Calculated properties

1. WReS3Se (Cm), sheet, 2 layers: HSE06+D3(BJ) computed electronic band gap 0.00 eV
2. monoclinic MnRh3Pt (#11), (010)-oriented surface, 5.7 Å film: r2SCAN (remark: not the ground state; doubtful) surface formation energy 2.28 J m-2
3. triclinic ordered Cd0.25Zn0.75Te (#1), Al-on-Cd substitution (AlCd), 1 in 4: LDA (remark: doubtful: it includes the strain energy of another functional's geometry) substitution energy E_sub 0.60 eV
4. monoclinic Y2PtGa2 (#12), (010)-oriented surface, 4.3 Å film: r2SCAN surface formation energy 1.49 J m-2